DFT results

A Ga atom (bonded to 5 O at 1.83 to 2.15 Å) in amorphous InGaZnO4 of low density (4.75 g/cm³) (defect-free, quenched sample 7) was studied in r2SCAN with semicore states (remark: such values missed their lab check; a learned potential made the glass), where its nuclear quadrupole coupling constant C_Q of ⁷¹Ga equals 11.0 MHz.